[RPBE//rev-vdW-DF2] the reaction Ru(C2H5)Cp(CO)2(g) + 7 HCOOH(g) → Ru(s) + 16 CO(g) + 12 H2(g) (remark: this method missed its lab check, putting depositions too far uphill): reaction energy (electronic) = 16.44 eV, reaction free energy at 200 °C with each gas at 1 bar = 0.05 eV, reaction free energy at 300 °C with each gas at 1 bar = -2.71 eV, reaction free energy at 400 °C with each gas at 1 bar = -5.47 eV
[optB88-vdW//rev-vdW-DF2] the reaction Mo(C6H6)(CO)3(g) + 6 O2(g) → Mo(s) + 6 CO2(g) + 3 CO(g) + 3 H2(g) (remark: this method missed its lab check, putting depositions too far uphill): reaction energy (electronic) = -21.39 eV, reaction free energy at 200 °C with each gas at 1 bar = -24.95 eV, reaction free energy at 300 °C with each gas at 1 bar = -25.58 eV, reaction free energy at 400 °C with each gas at 1 bar = -26.22 eV
[optB88-vdW//rev-vdW-DF2] reaction Rh(EtCp)(chd)(g) + 13 (CH3)2NNH2(g) → Rh(s) + 13 CH3NCH2(g) + 13 HCN(g) + 43/2 H2(g), chd: 1,3-cyclohexadiene (remark: this method missed its lab check, putting depositions too far uphill): reaction energy (electronic) = 22.27 eV, reaction free energy at 200 °C with each gas at 1 bar = -7.43 eV, reaction free energy at 300 °C with each gas at 1 bar = -12.31 eV, reaction free energy at 400 °C with each gas at 1 bar = -17.26 eV
[r²SCAN+rVV10//rev-vdW-DF2] reaction Ru(EtCp)(dmpd)(g) → Ru(s) + 9 C(s) + 5 CH4(g), dmpd: 2,4-dimethylpentadienyl (remark: this method missed its lab check, putting depositions too far uphill): reaction energy (electronic) = -5.35 eV, reaction free energy at 200 °C with each gas at 1 bar = -8.01 eV, reaction free energy at 300 °C with each gas at 1 bar = -8.50 eV, reaction free energy at 400 °C with each gas at 1 bar = -8.97 eV
[rev-vdW-DF2] reaction IrCp(CO)2(g) + 5 HCOOH(g) → Ir(s) + 12 CO(g) + 15/2 H2(g) (remark: this method missed its lab check, putting depositions too far uphill): reaction energy (electronic) = 12.85 eV, reaction free energy at 200 °C with each gas at 1 bar = 1.79 eV, reaction free energy at 300 °C with each gas at 1 bar = -0.08 eV, reaction free energy at 400 °C with each gas at 1 bar = -1.96 eV
[optB88-vdW//rev-vdW-DF2] reaction Ni(CH2CHCH2)2(g) + SiH3N(CH3)2(g) → NiSi(s) + 2 CH3CHCH2(g) + HN(CH3)2(g) (remark: this method missed its lab check, putting depositions too far uphill): reaction energy (electronic) = -2.40 eV, reaction free energy at 200 °C with each gas at 1 bar = -2.94 eV, reaction free energy at 300 °C with each gas at 1 bar = -3.09 eV, reaction free energy at 400 °C with each gas at 1 bar = -3.24 eV
[RPBE//rev-vdW-DF2] reaction Ta(CH3)3Cl2(g) + 4 [Al(CH3)2Cl]2(g) → Al3Ta(s) + 5 Al(CH3)Cl2(g) + 14 CH3(g) (remark: this method missed its lab check, putting depositions too far uphill): reaction energy (electronic) = 25.53 eV, reaction free energy at 200 °C with each gas at 1 bar = 14.25 eV, reaction free energy at 300 °C with each gas at 1 bar = 12.22 eV, reaction free energy at 400 °C with each gas at 1 bar = 10.22 eV
[r²SCAN+rVV10//rev-vdW-DF2] reaction 3 AlH3(N(CH3)3)(g) + Ni(CO)4(g) → NiAl3(s) + 3 N(CH3)3(g) + 4 CO(g) + 9/2 H2(g) (remark: this method missed its lab check, putting depositions too far uphill): reaction energy (electronic) = 1.44 eV, reaction free energy at 200 °C with each gas at 1 bar = -3.38 eV, reaction free energy at 300 °C with each gas at 1 bar = -4.31 eV, reaction free energy at 400 °C with each gas at 1 bar = -5.24 eV
[optB88-vdW//rev-vdW-DF2] reaction NbBr5(g) + 13/4 SiH2Cl2(g) → NbSi2(s) + 5/4 SiBr4(g) + 13/2 HCl(g) (remark: this method missed its lab check, putting depositions too far uphill): reaction energy (electronic) = 3.87 eV, reaction free energy at 200 °C with each gas at 1 bar = 1.89 eV, reaction free energy at 300 °C with each gas at 1 bar = 1.50 eV, reaction free energy at 400 °C with each gas at 1 bar = 1.11 eV
[r²SCAN+rVV10//rev-vdW-DF2] reaction 3 [AlH(CH3)2]2(g) + 1/2 [ScCl3]2(g) → Al3Sc(s) + 3 Al(CH3)2Cl(g) + 6 CH4(g) (remark: this method missed its lab check, putting depositions too far uphill): reaction energy (electronic) = -2.22 eV, reaction free energy at 200 °C with each gas at 1 bar = -4.96 eV, reaction free energy at 300 °C with each gas at 1 bar = -5.58 eV, reaction free energy at 400 °C with each gas at 1 bar = -6.19 eV
[rev-vdW-DF2] reaction Ti(N(CH3)2)3Cp(g) + 2/3 Si3H8(g) → TiSi2(s) + 3 CH3NCH2(g) + 5/2 C2H4(g) + 5/3 H2(g) (remark: this method missed its lab check, putting depositions too far uphill): reaction energy (electronic) = 3.66 eV, reaction free energy at 200 °C with each gas at 1 bar = -0.42 eV, reaction free energy at 300 °C with each gas at 1 bar = -1.21 eV, reaction free energy at 400 °C with each gas at 1 bar = -1.99 eV
[optB88-vdW//rev-vdW-DF2] reaction 3 MoO2Cl2(g) + SiCl4(g) + 11 H2(g) → Mo3Si(s) + 10 HCl(g) + 6 H2O(g) (remark: this method missed its lab check, putting depositions too far uphill): reaction energy (electronic) = 4.59 eV, reaction free energy at 200 °C with each gas at 1 bar = 4.47 eV, reaction free energy at 300 °C with each gas at 1 bar = 4.21 eV, reaction free energy at 400 °C with each gas at 1 bar = 3.97 eV
[RPBE//rev-vdW-DF2] the reaction 21 NiSi(s) + NiCp2(g) → 11 Ni2Si(s) + 10 SiC(s) + 5 H2(g) (remark: this method missed its lab check, putting depositions too far uphill): reaction energy (electronic) = -2.12 eV, reaction free energy at 200 °C with each gas at 1 bar = -4.80 eV, reaction free energy at 300 °C with each gas at 1 bar = -5.16 eV, reaction free energy at 400 °C with each gas at 1 bar = -5.50 eV
[RPBE//rev-vdW-DF2] reaction Co(CH2CHCH2)(CO)3(g) + 2 SiH4(g) → CoSi2(s) + CH3CHCH2(g) + 3 CO(g) + 7/2 H2(g) (remark: this method missed its lab check, putting depositions too far uphill): reaction energy (electronic) = 0.32 eV, reaction free energy at 200 °C with each gas at 1 bar = -2.60 eV, reaction free energy at 300 °C with each gas at 1 bar = -3.17 eV, reaction free energy at 400 °C with each gas at 1 bar = -3.73 eV
[optB88-vdW//rev-vdW-DF2] reaction 7 AlH3(N(CH3)3)(g) + TiF4(g) → Al3Ti(s) + 4 AlH2F(g) + 7 N(CH3)3(g) + 13/2 H2(g) (remark: this method missed its lab check, putting depositions too far uphill): reaction energy (electronic) = 3.27 eV, reaction free energy at 200 °C with each gas at 1 bar = -3.24 eV, reaction free energy at 300 °C with each gas at 1 bar = -4.47 eV, reaction free energy at 400 °C with each gas at 1 bar = -5.70 eV
[rev-vdW-DF2] the reaction NiCp(NO)(g) + 2 SiH4(g) → NiSi2(s) + 2 C2H2(g) + CO(g) + 3 H2(g) + NH3(g) (remark: this method missed its lab check, putting depositions too far uphill): reaction energy (electronic) = 1.13 eV, reaction free energy at 200 °C with each gas at 1 bar = -1.68 eV, reaction free energy at 300 °C with each gas at 1 bar = -2.23 eV, reaction free energy at 400 °C with each gas at 1 bar = -2.79 eV
[r²SCAN+rVV10//rev-vdW-DF2] reaction Ni(Me-amd)2(g) + 2 AlH(CH3)2(g) → Ni(s) + 2 Al(Me-amd)(CH3)2(g) + H2(g), Me-amd: N,N'-dimethylacetamidinate (remark: this method missed its lab check, putting depositions too far uphill): reaction energy (electronic) = -5.10 eV, reaction free energy at 200 °C with each gas at 1 bar = -4.79 eV, reaction free energy at 300 °C with each gas at 1 bar = -4.75 eV, reaction free energy at 400 °C with each gas at 1 bar = -4.71 eV
[optB88-vdW//rev-vdW-DF2] the reaction MoBr4(g) + 4 SiH3N(CH3)2(g) → MoSi2(s) + 4 CH3NCH2(g) + 2 SiBr2(g) + 8 H2(g) (remark: this method missed its lab check, putting depositions too far uphill): reaction energy (electronic) = 5.14 eV, reaction free energy at 200 °C with each gas at 1 bar = -1.19 eV, reaction free energy at 300 °C with each gas at 1 bar = -2.30 eV, reaction free energy at 400 °C with each gas at 1 bar = -3.41 eV
[r²SCAN+rVV10//rev-vdW-DF2] reaction Al(C2H5)3(g) + RuO4(g) → RuAl(s) + 3/2 C2H4(g) + 3/2 C2H6(g) + 2 O2(g) (remark: this method missed its lab check, putting depositions too far uphill): reaction energy (electronic) = 1.60 eV, reaction free energy at 200 °C with each gas at 1 bar = -0.38 eV, reaction free energy at 300 °C with each gas at 1 bar = -0.77 eV, reaction free energy at 400 °C with each gas at 1 bar = -1.16 eV
[rev-vdW-DF2] reaction 1/2 [CoCl2]2(g) + H2(g) → Co(s) + 2 HCl(g) (remark: this method missed its lab check, putting depositions too far uphill): reaction energy (electronic) = -0.72 eV, reaction free energy at 200 °C with each gas at 1 bar = -0.91 eV, reaction free energy at 300 °C with each gas at 1 bar = -0.95 eV, reaction free energy at 400 °C with each gas at 1 bar = -0.99 eV
[RPBE//rev-vdW-DF2] reaction 74/7 Ni2Si(s) + Ni(CO)4(g) → 5/7 Ni31Si12(s) + 2 SiO2(s) + 4 C(s) (remark: this method missed its lab check, putting depositions too far uphill): reaction energy (electronic) = -7.11 eV, reaction free energy at 200 °C with each gas at 1 bar = -5.35 eV, reaction free energy at 300 °C with each gas at 1 bar = -5.01 eV, reaction free energy at 400 °C with each gas at 1 bar = -4.67 eV